DFT results

Q: What does r2SCAN+rVV10 give for a 2-atom Sb cluster on Si(100)-(2×1), with one H on each dimer atom (lowest heaped or upright form)?
A: The minimum Sb–Sb distance within the cluster is 2.48 Å, the d$_{min}$ to surface H is 3.07 Å, the net Bader charge of the cluster is 0.03 e, the cluster net spin magnetic moment from Hirshfeld analysis is 0.0 μB and the adhesion energy relative to the free cluster frozen in its supported geometry (positive = bound) is 0.27 eV.